DFT (r2SCAN) predicts that a Ga atom (bonded to 4 O; to 5 O without the defect; 3.90 Å from the defect) at an O vacancy (charge +2; the missing O was bonded to 1 In, 1 Ga and 1 Zn; nearest metals Zn at 1.7 Å, In at 2.1 Å, Ga at 2.9 Å, Zn at 3.2 Å and Zn at 3.5 Å) in amorphous InGaZnO<sub>4</sub> cooled from the melt at 270 K/ps (remark: not checked against measurements; a learned potential made the glass; includes a lasting rearrangement of the glass; without the cell's charged background, about 0.2 eV higher per unit of positive charge; with the core hole its sign may differ) has an initial-state Ga 1s binding-energy shift (relative to its element's mean in the defect-free film) of 0.36 eV and an initial-state Ga 1s binding-energy shift (relative to the same atom without the defect) of 0.23 eV.